First-principles data

With LAK on r²SCAN geometries, we obtain for an O atom (neighbours Zn at 1.96 Å (which has 4 O), Zn at 2.03 Å (4 O), In at 2.08 Å (3 O), Zn at 2.22 Å (5 O); 3.09 Å from the defect) at an O vacancy holding one H (charge +1; as H on metal; the missing O was bonded to 1 In, 1 Ga and 1 Zn; nearest metals In at 2.0 Å, Zn at 2.0 Å, Ga at 3.4 Å, In at 3.6 Å and Zn at 4.1 Å) in a-InGaZnO4 at a low density of 4.75 g/cm³ (remark: such values missed their lab check; a learned potential made the glass; the sign means little, as η is near 1) a quadrupole coupling C_Q of ¹⁷O of -2.50 MHz and a field-gradient asymmetry η of 0.98.